Simulation summary

addition MoO2Cl2(g) + CH3OH(g) → MoO(CH3O)(OH)Cl2(g); ωB97M-V//ωB97X-D3(BJ) (remark: not checked against measurements); activation enthalpy at 298 K relative to the separated reactants on the singlet surface: 66.1 kJ mol⁻¹
gas-phase ion-pair formation e⁻ + Cu(nacnac)(CO) → Cu(CO)⁻ (as loosely held pieces) + nacnac⁺ (rearranged) + e⁻, nacnac: N,N'-dimethyl-2,4-pentanediiminato; PBE0-D3(BJ)//ωB97X-D3(BJ) (remark: not checked against measurements; a ground state's spin is unsure); thermochemical threshold at 0 K: 7.99 eV
titanium-doped Hf0.5Zr0.5O2 in the polar Pca2_1 phase, Ti on 12.5% of cation sites, (001) film, +2% biaxial strain, one Hf14Zr14Ti4O64 SQS; GGA-PBEsol (remark: not checked against measurements); a-axis lattice constant: 5.330 Å; lattice parameter b: 5.092 Å; c: 4.984 Å
α-quartz O2Si, complex formed by silicon-site carbon and an interstitial sodium atom (C_Si–Na_i), charge 0, C1 symmetry, local vibrational mode: the 2nd highest of 2, in a phonon gap; r²SCAN (remark: may lie within the host's longitudinal optical band); fraction of the mode's kinetic energy on one O atom 1.39 Å from the defect C atom: 0.26; KE(defect C)/KE(mode): 0.22; mode kinetic energy fraction on the top contributor of 3 nearby Si atoms: 0.12; fraction of the mode's kinetic energy on one O atom 1.38 Å from the defect C atom: 0.12; fraction of the mode's kinetic energy on one O atom 1.32 Å from the defect C atom: 0.08; fraction of the mode's kinetic energy on a nearby Si atom (2nd largest contribution among 3 such atoms): 0.07
Al-site Sc at the [001] symmetric tilt Σ5 (310) boundary in the L1₂ intermetallic Al3Sc, antisite coverage of 1 atom per 1.06 nm²; r²SCAN (remark: not checked against measurements); change in interfacial cohesion per antisite atom from the Rice-Wang thermodynamic model (negative = embrittling), antisite atom relaxed to its most stable site on either fracture surface: 0.16 eV; work-of-separation change per unit area with the antisite atom at its lowest-energy site on either fracture surface: 0.02 J m⁻²; antisite segregation energy to the free surface relative to a substitutional site in bulk Al3Sc, most stable site on either fracture surface (negative if bound): -1.12 eV
Pd 6-atom cluster supported on TiN(111) with a complete NH layer occupying the next layer of N sites, not reacted with the substrate; r2SCAN+rVV10 (remark: this method missed its lab check; an idealized termination; the flat form isn't level); energy of the heaped or upright form less the flat-lying form: -1.58 eV
polar orthorhombic (Pca21) Hf0.5Zr0.5O2 with Ge on 6.25% of the cation sites, (001) film at +1% biaxial strain, one quasi-random Hf15Zr15Ge2O64 cell, uniform polarization reversal through the tetragonal structure; r2SCAN+rVV10 (remark: the tetragonal structure is distorted); V‡ per cation site: 34.01 Å3; theoretical band gap (at the transition state): 4.6 eV
polar orthorhombic (Pca21) ZrO2 with Y on 6.25% of the cation sites and compensating vacancies on 1.56% of the O sites, with the dopants filling adjacent cation planes in turn, normal to the polar phase's b axis, stress-free, Zr30Y2O63 cell, uniform polarization reversal through the tetragonal structure; DFT-LDA (remark: not checked against measurements); polarisation switching barrier: 20.8 meV per formula unit; energy of the switched state relative to the initial state, with the dopant sites unchanged: 4.2 meV per formula unit